orthorhombic ordered Ga0.2Al0.8Sb (Imm2) by r²SCAN+rVV10 => theoretical density 4.50 g/cm³, energy relative to competing phases 1 meV atom⁻¹, crystal binding energy relative to isolated atoms 3.43 eV atom⁻¹
Zn3CoS4 (I-42m) by DFT (r2SCAN) => theoretical density 4.12 g/cm³, energy relative to competing phases 16 meV atom⁻¹, crystal binding energy relative to isolated atoms 3.47 eV atom⁻¹
tetragonal SnFe2Ta2Te (P-4m2) by r²SCAN+rVV10 => theoretical density 11.63 g/cm³, energy relative to competing phases 96 meV atom⁻¹, crystal binding energy relative to isolated atoms 5.51 eV atom⁻¹
tetragonal Ga2NbLi (P4/mmm) by DFT (r2SCAN) => theoretical density 6.61 g/cm³, energy relative to competing phases 61 meV atom⁻¹, crystal binding energy relative to isolated atoms 3.76 eV atom⁻¹, density of states at the Fermi level 0.23 per eV per atom
fergusonite LaNbO4 (C2/c) by DFT (r2SCAN) => theoretical density 5.87 g/cm³, energy relative to competing phases -83 meV atom⁻¹, crystal binding energy relative to isolated atoms 7.03 eV atom⁻¹; vs experimental value: density 5.906 g/cm³ (monoclinic, powder, X-ray density, XRD unit cell)
wurtzite BeO by DFT (r2SCAN) => theoretical density 3.03 g/cm³, crystal binding energy relative to isolated atoms 6.30 eV atom⁻¹; vs experimental value: density 3.03 g/cm³ (293 K), cohesive energy 1183.1 kJ/mol (298 K, standard enthalpy of atomisation)
tetragonal ZnGe7As2 (I-4m2) by DFT (r2SCAN) => theoretical density 5.28 g/cm³, energy relative to competing phases 15 meV atom⁻¹, crystal binding energy relative to isolated atoms 3.51 eV atom⁻¹
Sc10O6Se9 (C2/m) by r²SCAN+rVV10 => theoretical density 4.70 g/cm³, energy relative to competing phases 45 meV atom⁻¹, crystal binding energy relative to isolated atoms 6.04 eV atom⁻¹
hexagonal AlSc7 (P-6m2) by DFT (r2SCAN) => theoretical density 3.01 g/cm³, energy relative to competing phases 85 meV atom⁻¹, crystal binding energy relative to isolated atoms 4.04 eV atom⁻¹, density of states at the Fermi level 1.37 per eV per atom
tetragonal Re4V2Nb8O7 (P4/mmm) by DFT (r2SCAN) => theoretical density 10.33 g/cm³, energy relative to competing phases 59 meV atom⁻¹, crystal binding energy relative to isolated atoms 6.83 eV atom⁻¹, density of states at the Fermi level 0.37 per eV per atom
hexagonal TaLaSi2N4S (P-6c2) by DFT (r2SCAN) => theoretical density 5.66 g/cm³, crystal binding energy relative to isolated atoms 6.21 eV atom⁻¹, density of states at the Fermi level 0.308 per eV per atom
ZnSc8Ti9N18 (P4/mmm) by DFT (r2SCAN) => theoretical density 4.98 g/cm³, energy relative to competing phases 58 meV atom⁻¹, crystal binding energy relative to isolated atoms 6.41 eV atom⁻¹, density of states at the Fermi level 0.24 per eV per atom
trigonal ScHf3B2BiS (P3m1) by DFT (r2SCAN) => theoretical density 9.86 g/cm³, energy relative to competing phases 144 meV atom⁻¹, crystal binding energy relative to isolated atoms 6.03 eV atom⁻¹, density of states at the Fermi level 0.32 per eV per atom
monoclinic Zn(OH)2·H2O (Cc) by DFT (r2SCAN) => theoretical density 2.73 g/cm³, energy relative to competing phases 10 meV atom⁻¹, crystal binding energy relative to isolated atoms 3.60 eV atom⁻¹
cubic ordered Ge0.9375Si0.0625 (F-43m) by DFT (r2SCAN) => theoretical density 5.13 g/cm³, energy relative to competing phases 3 meV atom⁻¹, crystal binding energy relative to isolated atoms 3.93 eV atom⁻¹
hexagonal Y2NaS3 (P6_3/mmc) by DFT (r2SCAN) => theoretical density 3.69 g/cm³, energy relative to competing phases 28 meV atom⁻¹, crystal binding energy relative to isolated atoms 5.19 eV atom⁻¹, density of states at the Fermi level 0.22 per eV per atom
Zr2WO6 (P42/nmc) by r²SCAN+U => theoretical density 7.93 g/cm³, energy relative to competing phases 63 meV atom⁻¹
orthorhombic In11YN12 (Pmc2_1) by r²SCAN+rVV10 => theoretical density 6.72 g/cm³, energy relative to competing phases 25 meV atom⁻¹, crystal binding energy relative to isolated atoms 4.07 eV atom⁻¹
cubic Ir3Mg2Ge5 (I-43m) by DFT (r2SCAN) => theoretical density 9.80 g/cm³, energy relative to competing phases 19 meV atom⁻¹, crystal binding energy relative to isolated atoms 4.80 eV atom⁻¹, density of states at the Fermi level 0.22 per eV per atom
4H-SnS2 (P6_3mc) by r²SCAN+rVV10 => theoretical density 4.38 g/cm³, energy relative to competing phases -86 meV atom⁻¹, crystal binding energy relative to isolated atoms 3.73 eV atom⁻¹; vs experimental value: SnS2 (P-3m1): cohesive energy 3.49 eV per atom (heats of formation); SnS2 (α): density 4.5 g/cm³
orthorhombic Ti4Hg2BiAgO12 (Immm) by r²SCAN+rVV10 => theoretical density 8.07 g/cm³, energy relative to competing phases 49 meV atom⁻¹, crystal binding energy relative to isolated atoms 5.32 eV atom⁻¹
CsB2PO6 (C2/c) by DFT (r2SCAN) => theoretical density 3.26 g/cm³, energy relative to competing phases 13 meV atom⁻¹, crystal binding energy relative to isolated atoms 5.86 eV atom⁻¹
KTaO2F (P3121) by DFT (r2SCAN) => theoretical density 6.68 g/cm³, energy relative to competing phases 148 meV atom⁻¹, crystal binding energy relative to isolated atoms 5.87 eV atom⁻¹, density of states at the Fermi level 0.31 per eV per atom
tetragonal PoTe4At5 (I4/mmm) by DFT (r2SCAN) => theoretical density 6.63 g/cm³, energy relative to competing phases 326 meV atom⁻¹, density of states at the Fermi level 0.64 per eV per atom
Gd2Cu2O5 (Pbam) by DFT (r2SCAN) => theoretical density 8.23 g/cm³, energy relative to competing phases 61 meV atom⁻¹, crystal binding energy relative to isolated atoms 5.69 eV atom⁻¹
AuAs2Te2 (R-3m) by r²SCAN+rVV10 => theoretical density 8.51 g/cm³, energy relative to competing phases 71 meV atom⁻¹, crystal binding energy relative to isolated atoms 2.94 eV atom⁻¹, density of states at the Fermi level 0.50 per eV per atom
tetragonal CuPd4H2 (I4/m) by DFT (r2SCAN) => theoretical density 10.31 g/cm³, energy relative to competing phases 39 meV atom⁻¹, crystal binding energy relative to isolated atoms 3.63 eV atom⁻¹, density of states at the Fermi level 0.21 per eV per atom
rhombohedral La2NaSi2SBr (R3m) by DFT (PBEsol) => theoretical density 4.64 g/cm³, energy relative to competing phases 77 meV atom⁻¹, density of states at the Fermi level 0.28 per eV per atom
tetragonal ZrSiSe (P4/nmm) by rev-vdW-DF2 => theoretical density 5.94 g/cm³, energy relative to competing phases -116 meV atom⁻¹, density of states at the Fermi level 0.12 per eV per atom; vs experimental value: density 5.98 g/cm³ (tetragonal, X-ray density)
Lu2SnC (R-3m) by DFT (PBEsol) => theoretical density 10.00 g/cm³, energy relative to competing phases 7 meV atom⁻¹, density of states at the Fermi level 0.34 per eV per atom
orthorhombic SnLiB6 (Cmce) by r²SCAN+rVV10 => theoretical density 3.91 g/cm³, energy relative to competing phases 105 meV atom⁻¹, crystal binding energy relative to isolated atoms 5.41 eV atom⁻¹
cubic ZnSr2SbO6 (Fm-3m) by DFT (r2SCAN) => theoretical density 5.99 g/cm³, energy relative to competing phases 73 meV atom⁻¹, crystal binding energy relative to isolated atoms 4.63 eV atom⁻¹, density of states at the Fermi level 0.47 per eV per atom